According to DFT-PBEsol, Cl3 Cs2 I3 Zr1 [Fmm2] has a volume of 38 A^3/atom.
According to hybrid DFT (HSE06), Al1 As1 S4 [I-4] has a volume of 25 A^3/atom.
According to DFT (r2SCAN), Hg5 Se3 Te2 [Imm2] (P = 4 GPa) has a volume of 30 A^3/atom.
At the HSE06+D3 level, Ga3 S1 Se2 [P3m1] (P = 4 GPa) shows a volume of 21 A^3/atom.
According to optB88-vdW, oxygen [Cmme] has a volume of 12 A^3/atom.
According to SevenNet-0 (machine-learned potential), F6 Ga1 Tl1 [R-3] has a volume of 15 A^3/atom.
At the DFT-PBEsol level, ScGa3N2As2 [Cm] (at 3 GPa) shows a volume of 16 A^3/atom.
According to DFT-PBEsol, ZnRhSi2 [P4/nmm] has a volume of 14 A^3/atom.